DFT results

When ZrAgZn2 (space group P4/mmm) is calculated with TM, the D(E) averaged from about 0.2 eV below to about 0.2 eV above E_F is 0.714 states/eV per atom. We ran HSE06 hybrid DFT on B1 titanium carbide (remark: without LO-TO splitting) and found that its maximum zone-center phonon frequency (no LO-TO splitting) is 527 cm^-1. When CsRb3TeSe (space group I212121) is calculated with DFT (PBEsol), the static dielectric constant ε_0 is 6. When Na2Pt2P2SO7 (space group Cm) is calculated with DFT (PBEsol) (remark: doubtful), the electron effective mass is 1.10 m_0. When TiIrRh2 (space group P4/mmm) is calculated with SOGGA, the D(E) averaged from about 0.4 eV below to about 0.4 eV above E_F is 0.821 states/eV per atom. When Mg2Cd4TeSSe4 (space group C2/m) is calculated with PET-MAD-S 1.6 (machine-learned potential), the θ_D^el is 274.5 K. We ran HSE06 hybrid DFT on SrCaSn (space group F-43m) and found that its theoretical lowest direct band-gap energy E_dir is 1.065 eV, its Voigt–Reuss–Hill shear modulus is 19.35 GPa, its VRH Young's modulus is 47.45 GPa, its elastic tensor component C11 is 62.44 GPa, its elastic tensor component C12 is 12.08 GPa and its elastic tensor component C44 is 16.21 GPa. We ran HSE06 hybrid DFT on Y2SeS (space group R3m) (remark: without LO-TO splitting) and found that its maximum zone-center phonon frequency (no LO-TO splitting) is 321 cm^-1. When Ca4SSe3 (space group P4/mmm) is calculated with r2SCAN meta-GGA, the minimum optical phonon frequency ω_min at the Γ point (imaginary modes negative) is 66.76 cm^-1, the average lattice thermal conductivity at 300 K is 11.81 W/(m·K), the lattice thermal conductivity perpendicular to the c axis at 300 K is 13.15 W/(m·K), the c-axis component of the lattice thermal conductivity tensor at 300 K is 9.133 W/(m·K) and the direction-averaged lattice contribution to the thermal conductivity at 300 K with every element isotopically pure is 12.55 W/(m·K). When TiTeHBr (space group R3m) is calculated with rVV10, the electron effective mass is 1.02 m_0. We ran r2SCAN meta-GGA on Ag4Cu2Ga (space group I4/mmm) and found that its formation enthalpy is 0.1 eV/atom. When Pd2AuIn (space group P4/mmm) is calculated with r2SCAN meta-GGA, the c-axis resistivity–mean free path product is 19.15 10⁻¹⁶ Ω m². When ZrCuAg2 (space group I-4m2) is calculated with r2SCAN meta-GGA, the D(E) averaged from about 0.2 eV below to about 0.2 eV above E_F is 0.759 states/eV per atom, the Fermi velocity averaged over the Fermi surface is 4.128 10⁵ m/s, the unscreened plasma energy averaged over polarisation directions is 4.795 eV, the bare in-plane plasma frequency ω_p,ab is 4.776 eV, the Drude plasma frequency for light polarized along c is 4.833 eV and the ⟨ρλ⟩ (orientational average) is 10.21 10⁻¹⁶ Ω m². We ran DFT (PBEsol) on RbLiCdS2 (space group P3m1) and found that its hole effective mass (harmonic mean over directions) is 0.646 m_0, its Voigt–Reuss–Hill shear modulus is 20.20 GPa, its VRH Young's modulus is 51.05 GPa, its elastic tensor component C11 is 63.86 GPa and its elastic tensor component C12 is 24.38 GPa. We ran r2SCAN meta-GGA on K2TlAsCl6 (space group R3) (-0.8% biaxial strain parallel to (11-20)) and found that its strain energy is 0.248 meV per atom and its mean biaxial stress (tension positive) is -0.162 GPa. We ran PBEsol+SOC on TaTiSiC3 (space group P3m1) and found that its D(E) averaged from about 0.2 eV below to about 0.2 eV above E_F is 0.477 states/eV per atom.